Calculations on NiLaSrO$_4$ in I4mm with r²SCAN+U yield a V/N of 13.0 Å3/atom.

Calculations on ordered Rb$_{0.5}$K$_{0.5}$GeCl$_3$ in Pc (gap: HSE06) with the Bethe-Salpeter equation (on r²SCAN's bands, from HSE06's gap) yield an excitation energy of the lowest bright exciton (using the HSE06 band gap) of 2.96 eV.